r2SCAN + T-matrix and Boltzmann transport run on C (Fd-3m, No. 227), substitutional Y atom, uncharged, spin moment 1 μB per defect, 1e20 defects per cm³ (remark: this method missed its lab check; leaves out scattering by the defect's spin or reorientation; rough, as a distortion around the defect is nearly unstable) finished: κL reduction at 300 K = 86 %, increase in inverse thermal conductivity at 300 K = 2.6 m K/kW
HSE06 (partly with r2SCAN force constants) + T-matrix and Boltzmann transport run on wurtzite GaN (P63mc), Gd on Ga's site, neutral, 1e20 defects/cm³, averaged over directions (remark: the same calculation in r2SCAN missed its lab check; from a small supercell, whose images affect the defect strongly) finished: κL reduction at 300 K = 59 %, increase in inverse thermal conductivity at 300 K = 6.0 m K/kW
HSE06 (partly with r2SCAN force constants) + T-matrix and Boltzmann transport run on 4H-SiC, vacancy on the Si sublattice, polytype 4H, site Si_h, q = +2, N_def = 1E20 cm^-3, carrier scattering excluded, direction-averaged (remark: the same calculation in r2SCAN missed its lab check on dopants that give free carriers; the defect's scattering is probably a little low; the change in the bonds probably reaches beyond the atoms calculated; from a small supercell, whose images affect the defect strongly; a lower structure may have been missed; this charge state may not be the stable one) finished: κL reduction at 300 K = 71 %, increase in inverse thermal conductivity at 300 K = 5.3 m K/kW
HSE06 (partly with r2SCAN force constants) + T-matrix and Boltzmann transport run on tetragonal GeO2, P dopant on a Ge site, +1 charge state, 1 × 10²⁰ defects per cm³, excluding scattering by free carriers, isotropic average (remark: the same calculation in r2SCAN missed its lab check on dopants that give free carriers; the defect's scattering is probably a little low) finished: κL reduction at 300 K = 12 %, increase in inverse thermal conductivity at 300 K = 2.6 m K/kW
PBEsol (partly with r2SCAN force constants) + T-matrix and Boltzmann transport run on zinc-blende Ge0.5Si0.5, Na in an interstitial position, ordered cell, defect charge +1, defect density 1e20 cm⁻³, scattering by free carriers not included (remark: the same calculation in r2SCAN missed its lab check on dopants that give free carriers; the real, disordered material conducts heat much less well) finished: κL reduction at 300 K = 32 %, increase in inverse thermal conductivity at 300 K = 4.3 m K/kW
r2SCAN + T-matrix and Boltzmann transport run on ZnInGaO4 (R3m, No. 160), Er dopant on a Ga site, ordered supercell, charge state 0, 1E+20 defects/cc, isotropic average (remark: this method missed its lab check; the real, disordered material conducts heat much less well; probably a little high, from the phonon mesh) finished: κL reduction at 300 K = 18 %, increase in inverse thermal conductivity at 300 K = 9.1 m K/kW
HSE06 (partly with r2SCAN force constants) + T-matrix and Boltzmann transport run on BN (F-43m), In on B's site, neutral, 1e20 defects/cm³ (remark: the same calculation in r2SCAN missed its lab check; from a small supercell, whose images affect the defect strongly) finished: κL reduction at 300 K = 65 %, increase in inverse thermal conductivity at 300 K = 2.0 m K/kW
r2SCAN + T-matrix and Boltzmann transport run on rock-salt MgO, Au dopant on a Mg site, defect density 1e20 cm-3, +1 charge state, 2 unpaired spins, electron-phonon scattering not included (remark: this method missed its lab check on dopants that give free carriers; the defect's scattering is probably a little low; leaves out scattering by the defect's spin or reorientation) finished: κL reduction at 300 K = 31 %, increase in inverse thermal conductivity at 300 K = 8.4 m K/kW
PBEsol (partly with r2SCAN force constants) + T-matrix and Boltzmann transport run on Si-I, Cl in an interstitial position, charge +1, defect conc. 1E20 cm-3, w/o free-carrier scattering (remark: the same calculation in r2SCAN missed its lab check on dopants that give free carriers; from a small supercell, whose images affect the defect strongly; rough, as an atom is too loosely held to be harmonic) finished: κL reduction at 300 K = 41 %, increase in inverse thermal conductivity at 300 K = 5.2 m K/kW
r2SCAN + T-matrix and Boltzmann transport run on alpha-Al2O3, Li in an interstitial position, +1 charge state, 1 × 10²⁰ defects per cm³, excluding scattering by free carriers, isotropic average (remark: this method missed its lab check on dopants that give free carriers; the defect's scattering is probably a little low) finished: κL reduction at 300 K = 7.9 %, increase in inverse thermal conductivity at 300 K = 2.2 m K/kW
PBEsol (partly with r2SCAN force constants) + T-matrix and Boltzmann transport run on cubic GaP, O in an interstitial position, with 1 × 10²⁰ cm⁻³ of charge-neutral defects (remark: the same calculation in r2SCAN missed its lab check; rough, as an atom is too loosely held to be harmonic) finished: κL reduction at 300 K = 47 %, increase in inverse thermal conductivity at 300 K = 9.2 m K/kW
HSE06 (partly with r2SCAN force constants) + T-matrix and Boltzmann transport run on wurtzite BeO (P63mc, No. 186), F dopant on an O site, +1 charge state, 1 × 10²⁰ defects per cm³, excluding scattering by free carriers, isotropic average (remark: the same calculation in r2SCAN missed its lab check on dopants that give free carriers; the defect's scattering is probably a little low) finished: κL reduction at 300 K = 34 %, increase in inverse thermal conductivity at 300 K = 1.3 m K/kW
HSE06 (partly with r2SCAN force constants) + T-matrix and Boltzmann transport run on bixbyite In2O3, vacancy on the O sublattice, with 1 × 10²⁰ cm⁻³ of charge-neutral defects (remark: the same calculation in r2SCAN missed its lab check; a lower structure may have been missed; this charge state may not be the stable one) finished: κL reduction at 300 K = 25 %, increase in inverse thermal conductivity at 300 K = 26 m K/kW
PBEsol (partly with r2SCAN force constants) + T-matrix and Boltzmann transport run on zinc-blende GaAs (F-43m), Bi on Ga's site, neutral, 1e20 defects/cm³ (remark: the same calculation in r2SCAN missed its lab check; from a small supercell, whose images affect the defect strongly) finished: κL reduction at 300 K = 54 %, increase in inverse thermal conductivity at 300 K = 33 m K/kW
HSE06 (partly with r2SCAN force constants) + T-matrix and Boltzmann transport run on β-Si3N4, Ge dopant on a Si site, 1E20 defects/cm3 of charge -2, Ge shifted off its lattice site (interstitial-like, adjacent vacancy), no phonon scattering by carriers, direction-averaged (remark: the same calculation in r2SCAN missed its lab check on dopants that give free carriers; the defect's scattering is probably a little low; may not be converged in the phonon mesh; this method makes the pure crystal's conductivity far too high; a defect's relative effect may be much too large) finished: κL reduction at 300 K = 61 %
r2SCAN + T-matrix and Boltzmann transport run on zinc-blende BP, Mo dopant on a B site, defect density 1e20 cm-3, +1 charge state, 2 unpaired spins, electron-phonon scattering not included (remark: this method missed its lab check on dopants that give free carriers; leaves out scattering by the defect's spin or reorientation) finished: κL reduction at 300 K = 73 %, increase in inverse thermal conductivity at 300 K = 5.8 m K/kW
r2SCAN + T-matrix and Boltzmann transport run on wurtzite AlN (P63mc, No. 186), Mo in an interstitial position, uncharged defects at 1E20/cm3, mean over crystal directions (remark: this method missed its lab check) finished: κL reduction at 300 K = 65 %, increase in inverse thermal conductivity at 300 K = 5.3 m K/kW
PBEsol (partly with r2SCAN force constants) + T-matrix and Boltzmann transport run on alpha-Ga2O3 (R-3c, No. 167), vacancy on the O sublattice, +2 charge state, 1 × 10²⁰ defects per cm³, excluding scattering by free carriers, isotropic average (remark: the same calculation in r2SCAN missed its lab check on dopants that give free carriers; the defect's scattering is probably a little low; the change in the bonds probably reaches beyond the atoms calculated; a lower structure may have been missed; this charge state may not be the stable one) finished: κL reduction at 300 K = 14 %, increase in inverse thermal conductivity at 300 K = 11 m K/kW
PBEsol (partly with r2SCAN force constants) + T-matrix and Boltzmann transport run on rutile SnO2, vacancy on the Sn sublattice, -4 charge state, 1 × 10²⁰ defects per cm³, excluding scattering by free carriers, isotropic average (remark: the same calculation in r2SCAN missed its lab check on dopants that give free carriers; the defect's scattering is probably a little low; the change in the bonds probably reaches beyond the atoms calculated; a lower structure may have been missed; this charge state may not be the stable one) finished: κL reduction at 300 K = 48 %, increase in inverse thermal conductivity at 300 K = 24 m K/kW
PBEsol (partly with r2SCAN force constants) + T-matrix and Boltzmann transport run on monoclinic ZrO2, Zn dopant on a Zr site, -2 charge state, 1 × 10²⁰ defects per cm³, excluding scattering by free carriers, isotropic average (remark: the same calculation in r2SCAN missed its lab check on dopants that give free carriers; the defect's scattering is probably a little low; the host's anharmonic force constants fit less well than usual) finished: κL reduction at 300 K = 22 %, increase in inverse thermal conductivity at 300 K = 26 m K/kW
HSE06 (partly with r2SCAN force constants) + T-matrix and Boltzmann transport run on zinc-blende InAs, Hf dopant on an In site, charge +1, defect conc. 1E20 cm-3, w/o free-carrier scattering (remark: the same calculation in r2SCAN missed its lab check on dopants that give free carriers; the defect's scattering is probably a little low) finished: κL reduction at 300 K = 36 %, increase in inverse thermal conductivity at 300 K = 21 m K/kW
r2SCAN + T-matrix and Boltzmann transport run on zinc-blende AlAs (F-43m), C on As's site, charge -1, no free-carrier scattering, 1e20 defects/cm³ (remark: this method missed its lab check on dopants that give free carriers; the defect's scattering is probably a little low) finished: κL reduction at 300 K = 53 %, increase in inverse thermal conductivity at 300 K = 11 m K/kW
HSE06 (partly with r2SCAN force constants) + T-matrix and Boltzmann transport run on ZB InP, Ge dopant on an In site, charge +1, defect conc. 1E20 cm-3, w/o free-carrier scattering (remark: the same calculation in r2SCAN missed its lab check on dopants that give free carriers; the defect's scattering is probably a little low) finished: κL reduction at 300 K = 43 %, increase in inverse thermal conductivity at 300 K = 10 m K/kW
HSE06 (partly with r2SCAN force constants) + T-matrix and Boltzmann transport run on zincite (ZnO), F in an interstitial position, -1 charge state, 1 × 10²⁰ defects per cm³, excluding scattering by free carriers, isotropic average (remark: the same calculation in r2SCAN missed its lab check on dopants that give free carriers; the defect's scattering is probably a little low) finished: κL reduction at 300 K = 22 %, increase in inverse thermal conductivity at 300 K = 5.1 m K/kW